Sc2Ni3Ga (P63/mmc, no. 194) | DFT-PBEsol | volume 13.9 Å³/atom
In7GaP8 (F-43m, no. 216) | r2SCAN+rVV10 | volume 24.8 Å³/atom
GaO (Imm2, no. 44) | DFT (r2SCAN) | volume 15.3 Å³/atom
Lu3Ru4Ge13 (Pm-3n) | DFT-PBEsol | volume 17.5 Å³/atom